Simulation summary

r2SCAN+U predicts that NiMn2F6 in P2/m has a ΔE_f of -2.70 eV per atom.
DFT-r2SCAN gives Ca3Rh2Be2Si4 in Immm a ΔE_f of -0.54 eV per atom.
Experimentally, Fe3O4 (cubic, Fd-3m) has a formation enthalpy of -1117 kJ/mol (293 K). r2SCAN+U predicts that Fe3O4 in I212121 has a ΔE_f of -1.64 eV per atom.
DFT-r2SCAN predicts that ScPtZn2 in Fm-3m has a ΔE_f of -0.73 eV per atom.
r2SCANh gives Pb2InTaO6 in R3 a ΔE_f of -2.07 eV per atom.
r2SCAN+rVV10 gives OsTcCl6 in P-31m a ΔE_f of -0.77 eV per atom.
r2SCAN+D4 gives CI4 in I-42m a ΔE_f of 0.55 eV per atom.
DFT-r2SCAN predicts that K2Nb2MoO9 in Pm has a ΔE_f of -2.55 eV per atom.
DFT-r2SCAN gives Bi3O4Cl in C2/c a ΔE_f of -1.35 eV per atom.
DFT-r2SCAN predicts that NbH in Cccm has a ΔE_f of -0.28 eV per atom.
DFT-r2SCAN gives Ni3Be4 in R-3 a ΔE_f of -0.39 eV per atom.
DFT-PBE gives NaTl2CrF6 in Fm-3m a ΔE_f of -2.40 eV per atom.
DFT-r2SCAN predicts that BaOs2Ir4P2 in P4/mmm has a ΔE_f of -0.49 eV per atom.
optB86b-vdW predicts that SrCaBr4 in P2/c has a ΔE_f of -2.13 eV per atom.
DFT-r2SCAN predicts that BaNi4BeAs3 in Cmcm has a ΔE_f of -0.51 eV per atom.
DFT-r2SCAN predicts that Cr2SiB2 in P6_3/mmc (spin polarisation off) has a ΔE_f of -0.25 eV per atom.
r2SCAN+rVV10 predicts that K2LaBr5 in Pnma has a ΔE_f of -2.18 eV per atom.
DFT-HSE06 gives Lu3O4Cl in P4/mmm a ΔE_f of -3.28 eV per atom.
DFT-r2SCAN predicts that CdS2O7 in Pa-3 (spin polarisation off) has a ΔE_f of -1.33 eV per atom.
r2SCAN+rVV10 gives RbNi2Se2 in I4/mmm a ΔE_f of -0.63 eV per atom.
DFT-PBE predicts that LaSc3 in P6_3/mmc has a ΔE_f of 0.07 eV per atom.
DFT-r2SCAN predicts that MgHfO3 in R-3 has a ΔE_f of -3.41 eV per atom.
DFT-r2SCAN predicts that BaSrHgSn in F-43m has a ΔE_f of -0.74 eV per atom.
DFT-r2SCAN predicts that Sr3MnFe2O8 in P4/mmm has a ΔE_f of -2.45 eV per atom.